Calculated properties

crystal  system  functional  peak restoring force F_max on SiF [eV/Å]  distance risen by the SiF when the restoring force peaks [angstrom]  ejection angle from the surface normal as the SiF clears the surface [°]  in-plane centre-of-mass kinetic energy of the SiF group as it comes free [eV]  rovibrational kinetic energy of SiF as it clears the surface [eV]  substrate kinetic energy as SiF escapes from the surface [eV]
β-Si3N4(0001) with 6.0 F and 6.0 NH per nm²  recoil ejection of SiF from the surface, kick 50° from the outward normal at a random open azimuth to the group SiF as a whole, which has 3 Si-N bonds to the surface and whose Si lies 1.28 Å below the highest atom, 1.50 nm² cell at 0 K, one trajectory after a recoil of 27.73 eV  r2SCAN molecular dynamics  5.98  0.86  61  4.95  1.25  3.75